First-principles data

According to PET-OMat-S (machine-learned potential), ZnAuHf4 [C2/m] has a lowest zone-center optical phonon frequency (negative if imaginary) of 39.63 1/cm.
According to DFT-PBEsol, FePt2Ni [Pmmm] has a lowest zone-center optical phonon frequency (negative if imaginary) of 84.97 1/cm.
At the EAM (force field) level, Cu3Pd2 [R-3m] shows a lowest zone-center optical phonon frequency (negative if imaginary) of 51.43 1/cm.
At the MACE-MPA-0 (machine-learned potential) level, Sn8AuPd [C222] shows a lowest zone-center optical phonon frequency (negative if imaginary) of 27.56 1/cm.